Simulation summary

With r2SCAN, we obtain for sodium fluorotitanate (P$\bar{3}$m1) an E$_{f}$ of -3.43 eV/atom.
With r²SCAN+U, we obtain for Li$_{5}$Mn$_{3}$O$_{8}$ (P2/m) an E$_{f}$ of -2.15 eV/atom.
Calculations on Ce$_{3}$Co$_{8}$P$_{6}$ (Cmmm) with r2SCAN yield an E$_{f}$ of -0.86 eV/atom.
With r2SCAN, we obtain for CrNpS$_{3}$ (Pnma) an E$_{f}$ of -1.63 eV/atom.